crystal, symmetry, method, result
InBPSb, P2221, r2SCAN meta-GGA, ρ 5.406 g/cm3; mean nearest-neighbour distance 2.257 Å; a 4.841 Å; b lattice parameter 7.297 Å; unit cell dimension c 4.841 Å; average of the 4 shortest interatomic distances from the B site 2.111 Å
purple plague (AuAl2), -, HSE12, DOS within ~0.2 eV of EF 0.246 states/eV per atom; average vF 13.52 10⁵ m/s